Simulation summary

| Formula | Functional | Remark | Result |
|---|---|---|---|
| Si0.65N0.3O0.05 glass (mass density 2.504 g cm⁻³) | r²SCAN+rVV10 | a learned potential made the glass; this method failed its lab check; its conductivities tend to be low | Allen-Feldman thermal conductivity (600 K) 0.959 W/(m K) |
| amorphous Zn64In36 oxide | r²SCAN+rVV10 | a learned potential made the glass; this method failed its lab check; its conductivities tend to be low | Allen-Feldman thermal conductivity at 300 K 0.770 W/(m K); thermal diffusivity at 300 K 0.292 mm²/s |